Simulation summary

substitutional W at the Ti site 5.1 Å below the Si/Ti-terminated TiSi(210) surface (a > c > b) was studied in RPBE on rescaled rev-vdW-DF2 geometries (remark: the same calculation in rev-vdW-DF2 missed its lab check on pure metals), where its substitution energy of W for Ti relative to bulk W and bulk Ti equals 1.33 eV.
Within RPBE on rescaled rev-vdW-DF2 geometries, H-doped stepped Ru(101̄5) (one substitutional dopant in the top plane) (H at the vacancy edge, cost of creating the vacancy included) (remark: the same calculation in rev-vdW-DF2 missed its lab check on pure metals) is found to have a H-for-Ru substitution energy vs. ½ H₂(g) and bulk Ru of 0.15 eV and an E_seg (vs. equivalent site 3.9 Å deep, negative when this site is preferred) of -2.31 eV.
the TiN(100) surface with one N atom 4.3 Å below it replaced by Al was studied in RPBE on rescaled rev-vdW-DF2 geometries (remark: the same calculation in rev-vdW-DF2 missed its lab check on pure metals; run without spin, though it may be magnetic), where its energy to substitute Al for N, with Al from Al(s) and N released as gaseous NH₃ minus 3/2 H₂ equals 7.27 eV.
substitutional Rh at the Co site 0.9 Å below the Co/Si-terminated CoSi(100) surface was studied in BEEF-vdW on rescaled rev-vdW-DF2 geometries (remark: the same calculation in rev-vdW-DF2 missed its lab check on pure metals; the clean slab may be magnetic), where its substitution energy of Rh for Co relative to solid Rh and ferromagnetic bulk Co equals -0.47 eV.